First-principles data

| crystal | case | theory | remark | electronic contribution to the mean static polarizability [Å³] |
|---|---|---|---|---|
| gaseous TaHCl4 | name: tetrachlorohydridotantalum | ωB97M-V without VV10//ωB97X-D3(BJ) | not checked against measurements | 15.1 |
| gaseous B(NCO)3 | name: tris(isocyanato)borane | ωB97M-V without VV10//ωB97X-D3(BJ) | not checked against measurements | 11.7 |
| gaseous AlH2(OiPr) | name: dihydrido(isopropoxo)aluminium | ωB97M-V without VV10//ωB97X-D3(BJ) | not checked against measurements | 10.6 |
| gaseous TaMe3 | name: trimethyltantalum | ωB97M-V without VV10//ωB97X-D3(BJ) | not checked against measurements; a ground state's spin is unsure; spin-contaminated | 14.7 |
| gaseous SiH(NEt2) | name: (diethylamido)hydridosilicon | ωB97M-V without VV10//ωB97X-D3(BJ) | not checked against measurements | 13.9 |
| gaseous SiF3(dmp) | name: (3-dimethylaminopropyl)trifluorosilane | ωB97M-V without VV10//ωB97X-D3(BJ) | not checked against measurements | 13.5 |
| gaseous ZrF3(NMe2) | name: (dimethylamido)trifluorozirconium | ωB97M-V without VV10//ωB97X-D3(BJ) | not checked against measurements | 10.7 |
| gaseous BO(OH) | name: hydroxooxoboron | ωB97M-V without VV10//ωB97X-D3(BJ) | not checked against measurements | 3.10 |
| gaseous AlMe(NH2) | name: amido(methyl)aluminium | ωB97M-V without VV10//ωB97X-D3(BJ) | not checked against measurements | 9.50 |
| gaseous NEtMe | name: ethylmethylaminyl radical | ωB97M-V without VV10//ωB97X-D3(BJ) | not checked against measurements | 7.40 |
| gaseous SnF4(NCMe) | name: (acetonitrile)tetrafluorotin | ωB97M-V without VV10//ωB97X-D3(BJ) | not checked against measurements | 9.46 |
| gaseous BeS | name: beryllium monosulfide | ωB97M-V without VV10//ωB97X-D3(BJ) | not checked against measurements | 7.46 |
| gaseous RhCp(CO)(NMe3) | name: carbonyl(cyclopentadienyl)(trimethylamine)rhodium | ωB97M-V without VV10//ωB97X-D3(BJ) | not checked against measurements | 22.2 |
| gaseous TiCp(OH)3 | name: (cyclopentadienyl)trihydroxotitanium | ωB97M-V without VV10//ωB97X-D3(BJ) | not checked against measurements | 14.8 |
| gaseous GaFI | name: fluoroiodogallium | ωB97M-V without VV10//ωB97X-D3(BJ) | not checked against measurements | 10.1 |
| gaseous GaMe(NMe3) | name: methyl(trimethylamine)gallium | ωB97M-V without VV10//ωB97X-D3(BJ) | not checked against measurements | 16.0 |
| gaseous TiH2Cl2 | name: dichlorodihydridotitanium | ωB97M-V without VV10//ωB97X-D3(BJ) | not checked against measurements | 10.2 |
| gaseous WCl5(NEtMe) | name: pentachloro(ethylmethylamido)tungsten | ωB97M-V without VV10//ωB97X-D3(BJ) | not checked against measurements | 26.3 |
| gaseous SnCl4(SMe2) | name: tetrachloro(dimethyl sulfide)tin | ωB97M-V without VV10//ωB97X-D3(BJ) | not checked against measurements | 21.1 |
| gaseous Zr(NHMe)4 | name: tetrakis(methylamido)zirconium | ωB97M-V without VV10//ωB97X-D3(BJ) | not checked against measurements | 19.7 |
| gaseous MoF2Cl | name: chlorodifluoromolybdenum | ωB97M-V without VV10//ωB97X-D3(BJ) | not checked against measurements | 7.60 |
| gaseous Mo(CO)2(PF3) | name: dicarbonyl(trifluorophosphine)molybdenum | ωB97M-V without VV10//ωB97X-D3(BJ) | not checked against measurements | 13.9 |
| gaseous NbF4(NCO) | name: tetrafluoro(isocyanato)niobium | ωB97M-V without VV10//ωB97X-D3(BJ) | not checked against measurements | 9.73 |
| gaseous SrF | name: strontium monofluoride | ωB97M-V without VV10//ωB97X-D3(BJ) | not checked against measurements | 23.3 |